Computed values

At the PW91 level, GaInAs2 (P4/mmm) (remark: doubtful: it includes the strain energy of another functional's geometry) shows an energy of formation of 0.15 eV per atom. According to PBEsol, platinum monogermanide (PtGe) (P213, cubic) has a density of 13.84 g/cm³, a mean distance to the nearest neighbour of 2.563 Å, a lattice constant a of 5.046 Å and a mean distance from the Pt site to its 13 nearest neighbours of 2.944 Å.